Calculated properties

Calculations on the initial uptake of MoCl5 after the inhibitor (dimethylamino)trimethylsilane (100 Pa; a full layer wherever it stays) on bare TiC(100) versus amorphous SiO2 with 4.1 OH per nm² (precursor at 10 Pa) with transition-state theory on optB88-vdW//r²SCAN+rVV10 (no better than guessing on published processes) (remark: r2SCAN+rVV10 missed its lab check on sticking probabilities; first steps on ideal surfaces, not a film's selectivity; one patch of a glass that a learned potential made; the slab has a lower form; this approach missed its lab check on selectivity) yield a log10 of the uptake rate ratio, TiC(100) versus SiO<sub>2</sub>, 250 °C of 13.7.